Simulation summary

## 2H-MoTe2 (space group P63/mmc) with As replacing 1% of the Te atoms (2.6×10²⁰ cm⁻³), neutral dopants periodically arranged in the layered bulk, cell fixed to the undoped r2SCAN+rVV10 one, spin-orbit interaction omitted
TASK on r2SCAN+rVV10 geometries results
remark: the same calculation in HSE06 missed its lab check
optical effective mass along c of the undoped host in the rigid-band approximation at the same hole concentration: 1.67 m_0
optical mass for E ⊥ c in the rigid-band model of the undoped crystal at matched hole density: 0.932 m_0

## Si3Ge (space group P-4m2) in which Tl replaces 6.25% of the Ge atoms (7.5×10²⁰ cm⁻³), non-SOC calculation, ordered alloy host at its undoped r2SCAN lattice constants, periodic neutral impurity array
TASK on r2SCAN geometries results
remark: the same calculation in HSE06 missed its lab check
optical effective mass along c of the undoped host in the rigid-band approximation at the same hole concentration: 0.314 m_0
optical mass for E ⊥ c in the rigid-band model of the undoped crystal at matched hole density: 0.315 m_0

## InAlP2 (space group P-4m2) in which Be replaces 6.25% of the Al atoms (6.8×10²⁰ cm⁻³), non-SOC calculation, ordered alloy host at its undoped r2SCAN lattice constants, periodic neutral impurity array
HSE06 on r2SCAN geometries results
remark: this method missed its lab check
optical effective mass along c of the undoped host in the rigid-band approximation at the same hole concentration: 0.710 m_0
optical mass for E ⊥ c in the rigid-band model of the undoped crystal at matched hole density: 0.606 m_0

## γ-InSe (R3m) doped with Cl on 6.25% of the Se sites (1.1×10²¹ cm⁻³), layered bulk, periodic neutral impurities, site with 3 In neighbors in the layer's upper half (z), cell held at the host r2SCAN+rVV10 lattice, SOC neglected
HSE06 on r2SCAN+rVV10 geometries results
remark: this method missed its lab check
optical effective mass along the c axis (undoped host, rigid bands, same electron concentration): 0.408 m_0
optical effective mass normal to c of the undoped host at the same electron density in the rigid-band approximation: 0.379 m_0